{"formula": "NbSSe", "case": "sheet, -1.5% uniaxial strain in its plane, at right angles to a shortest lattice vector", "xc": "PET-MAD-S 1.6 (machine-learned potential)", "energy relative to the unstrained cell [meV/atom]": 1.201, "uniaxial stress, positive in tension [N/m]": -0.805}
{"formula": "Ni3Sn2Bi2", "sg": "Cm", "case": "at 6 GPa", "xc": "MACE-MPA-0 (machine-learned potential)", "volume [Å³ per atom]": 18.7}
{"formula": "HfO6RuSr2", "sg": "I4/m, tetragonal", "case": "+2.4% uniaxial strain along [110]", "xc": "DFT-PBE", "volume [Å³ per atom]": 13.3}
{"formula": "Ba2LaSbO6", "sg": "R-3", "case": "-1% biaxial strain in the (0001) plane", "xc": "DFT-PBE", "volume [Å³ per atom]": 16.4}
{"formula": "MoNbSe4", "sg": "P-6m2, hexagonal", "xc": "PBE+D3(BJ)", "density of states within about 0.2 eV of the Fermi level [states/eV per atom]": 0.468}
{"formula": "CuI", "sg": "P-3m1, trigonal", "xc": "hybrid DFT (HSE06)", "calculated smallest direct gap [eV]": 2.937, "measured": "CuI (F-43m): band gap 3.0 eV (approximate)"}
{"formula": "Ga2In2PSb3", "sg": "R3m, rhombohedral", "xc": "MACE-MPA-0 (machine-learned potential)", "elastic constant C44 [GPa]": 18.44}
{"formula": "Al5GaP6", "sg": "Cm, monoclinic", "case": "+1% biaxial strain in the (100) plane", "xc": "DFT (LDA)", "electron effective mass [electron masses]": 0.34}
{"formula": "N2ScY", "sg": "P4/mmm, tetragonal", "xc": "SevenNet-l3i5 (machine-learned potential)", "volume [Å³ per atom]": 13.3}
{"formula": "Ag2GaAlO4", "sg": "P-3m1", "xc": "DFT-PBE", "density [g/cm³]": 6.548, "mean distance to the nearest neighbour [Å]": 2.017, "lattice constant a [Å]": 2.976, "lattice constant c [Å]": 12.45, "mean distance from the Ag site to its 2 nearest neighbours [Å]": 2.121}
{"formula": "As2Sc2Se2Zr", "sg": "Pmmm, orthorhombic", "case": "+4.5% biaxial strain in the (010) plane, other dimensions held", "xc": "DFT (LDA)", "density of states within about 0.2 eV of the Fermi level [states/eV per atom]": 0.472}
{"formula": "CaCo2O4Sr", "sg": "I4/mmm, tetragonal", "xc": "PBE+U", "magnetic moment [μB per atom]": 0.68}